First-principles data

According to r2SCAN+rVV10, ordered MgIn0.25Ga0.75SbSe in P3m1, no. 156 has an incompressibility of 50 GPa.
According to DFT (PBEsol), Fe3AlTe2 in P63/mmc, no. 194 has an incompressibility of 49 GPa.
According to DFT (r2SCAN), ordered W0.25Mo0.75Re in C2, no. 5 has an incompressibility of 331 GPa.
At the DFT (r2SCAN) level, Ta2Nb4InSb in Pmmm, no. 47 shows an incompressibility of 176 GPa.
At the r2SCAN+rVV10 level, PtBi3 in Im-3, no. 204 shows an incompressibility of 77 GPa.
According to DFT (r2SCAN), PaAu2Sn in I4/mmm, no. 139 has an incompressibility of 112 GPa.
According to DFT (PBEsol), TaNb5InBi in Pmm2 has an incompressibility of 171 GPa.
At the DFT (r2SCAN) level, B2O3NH3 in R3, no. 146 shows an incompressibility of 71 GPa.
At the DFT (PBEsol) level, Y4ZrRh2N in C2/c, no. 15 shows an incompressibility of 98 GPa.
At the DFT (PBEsol) level, Rh3Ge2 in P-3m1, no. 164 shows an incompressibility of 202 GPa.
At the DFT (r2SCAN) level, V7Fe17Ga4Al4 in I4/mmm, no. 139 shows an incompressibility of 152 GPa.
At the DFT (r2SCAN) level, LiCo3Ni4Si14 in Immm, no. 71 shows an incompressibility of 175 GPa.
According to r2SCAN+U, Sc2MoO6 in P2/c, no. 13 has an incompressibility of 184 GPa.
According to DFT (r2SCAN), Sr2Ir2O7 in Fd-3m, no. 227 has an incompressibility of 172 GPa.
According to DFT (r2SCAN), MgPd4Al3 in I4/mmm, no. 139 has an incompressibility of 151 GPa.
At the DFT (r2SCAN) level, MgSnP2 in P41212 shows an incompressibility of 56 GPa.
According to r2SCAN+rVV10, Hf2Au3 in I4/mmm has an incompressibility of 170 GPa.
According to DFT (r2SCAN), Ca3IrO6 in R-3, no. 148 has an incompressibility of 115 GPa.
According to DFT (r2SCAN), Hf3Ti2TaN6 in P63/mmc has an incompressibility of 281 GPa.
According to DFT (r2SCAN), YBeB in P-6m2, no. 187 has an incompressibility of 113 GPa.
According to r2SCAN+U, CuMnF6 in P-1 has an incompressibility of 39 GPa.
At the DFT (r2SCAN) level, YC7 in C2/m, no. 12 shows an incompressibility of 138 GPa.
According to DFT (r2SCAN), Pr2Dy2Bi2O8BrCl in P4mm has an incompressibility of 57 GPa.
According to DFT (r2SCAN), CsZnBi2 in I4/mmm, no. 139 has an incompressibility of 24 GPa.